Calculated properties

Within HSE06 on r2SCAN geometries, carbon interstitial at the 30° Shockley partial in Si [Fd3̄m] (Burgers vector 1/6⟨112⟩, line along ⟨110⟩, glide plane (111), core structure: glide set, with its core atoms paired along the line, one defect per 15.4 Å of line) (remark: the same calculation in r2SCAN missed its lab check) is found to have a binding energy to the dislocation (positive = attractive) at a Fermi level 0.16 eV above the VBM of 1.42 eV and a binding energy to the dislocation (positive = attractive) at a Fermi level 1.11 eV above the VBM of 1.49 eV. Within dielectric-dependent r2SCAN hybrid on r2SCAN geometries, zinc interstitial at the As-core 30-degree Shockley partial in GaAs [F4̄3m] (Burgers vector 1/6⟨112⟩, line along ⟨110⟩, glide plane (111), core structure: glide set, with its core atoms paired along the line, one defect per 16.0 Å of line) (remark: the same calculation in r2SCAN missed its lab check in Si) is found to have a defect–dislocation binding energy at midgap EF, q = 0 at the core and q = +2 in the bulk, positive for attraction of 2.23 eV. Si-site Cu at the Si-core 90° partial (Shockley type, basal plane) in SiC [P6₃mc] (4H polytype, Burgers vector 1/3⟨1-100⟩, line along ⟨11-20⟩, glide plane (0001), core structure: glide set, with the double-period reconstruction, one defect per 12.3 Å of line) was studied in r²SCAN (remark: this method missed its lab check in Si; the clean core has a lower form, which was corrected for), where its defect–dislocation binding energy at midgap EF, q = 0 at the core and q = -1 in the bulk, positive for attraction equals 2.45 eV, its defect–dislocation binding energy for q = +1, positive for attraction equals 3.42 eV, its defect–dislocation binding energy for q = 0, positive for attraction equals 2.79 eV, its defect–dislocation binding energy for q = -1, positive for attraction equals 2.46 eV and its defect–dislocation binding energy for q = -2, positive for attraction equals 1.70 eV. Within HSE06 on r2SCAN geometries, H on N's site at the threading mixed (a+c) dislocation in GaN [P63mc] (Burgers vector 1/3⟨11-23⟩, line along [0001], glide plane (1-100), lowest core structure found, one defect per 10.4 Å of line) (remark: the same calculation in r2SCAN missed its lab check in Si; may not be converged with the cell's size; the clean core glided as it trapped holes) is found to have a binding energy to the dislocation (positive = attractive) at a Fermi level 1 eV above the VBM of 3.05 eV and a binding energy to the dislocation (positive = attractive) at a Fermi level 2.79 eV above the VBM of 4.42 eV.